[DFT-LDA] BiVN2F2 [Cmmm], (010) surface, 15.1 Å film: net spin moment = 0.11 Bohr magnetons per atom
[r2SCAN meta-GGA] Fe3Ge2 [P-6m2]: net spin moment = 1.31 Bohr magnetons per atom; vs experimental value: Fe1.5Ge (alloy, Ni2In type, P63/mmc): saturation moment per atom 0.84 μB
[vdW-DF-C09] Co6Pd [C2/m], (100) face, t_film = 8.4 Å: net spin moment = 1.53 Bohr magnetons per atom
[PW91] FeCoNi [Imm2], (010) face, t_film = 8.7 Å: net spin moment = 1.67 Bohr magnetons per atom
[optB88-vdW] NiClI [R3m], 2D sheet, number of layers: 3: net spin moment = 0.66 Bohr magnetons per atom
[r2SCAN meta-GGA] MnFeNi2 [I-4m2]: net spin moment = 1.98 Bohr magnetons per atom
[GGA-PBEsol] manganese disulfide [Fd-3m], (001) face, t_film = 4.7 Å: net spin moment = 0.57 Bohr magnetons per atom
[PW91] beta-manganese dioxide [P4_2/mnm] (remark: not the ground state): net spin moment = 1.00 Bohr magnetons per atom
[RPBE] Nb5CrGa2 [P-4m2]: net spin moment = 0.20 Bohr magnetons per atom
[GGA-PBEsol] CoAl2, (001) slab, roughly 8 Å in thickness, outermost Al sites occupied by Ga: net spin moment = 0.36 Bohr magnetons per atom
[r2SCAN meta-GGA] fcc nickel, (001) face, t_film = 5.3 Å: net spin moment = 0.76 Bohr magnetons per atom
[LAK] Ru2CoCuAl2 [P2/m]: net spin moment = 0.38 Bohr magnetons per atom
[GGA-PBE] VFeCoAl [F-43m]: net spin moment = 0.23 Bohr magnetons per atom
[r2SCAN meta-GGA] Ni2MnGa, (100) slab, thickness ≈ 8 Å, indexed as {110} in the underlying tetragonal cell: net spin moment = 1.21 Bohr magnetons per atom
[revPBE] HfVO4 [Cmmm], (010) face, t_film = 6.7 Å (remark: doubtful): net spin moment = 0.17 Bohr magnetons per atom
[rev-vdW-DF2] Co2Cu [P2/m], (001) surface, 18.2 Å film: net spin moment = 1.08 Bohr magnetons per atom